At the LDA level, the Ti-Cu-Ni-Al compound Ti2CuNiAl10 [Pm] (remark: doubtful: it includes the strain energy of another functional's geometry) shows an enthalpy of mixing ΔH_mix from the R3m end members TiCuAl5 and TiNiAl5 of 2.292 meV/atom.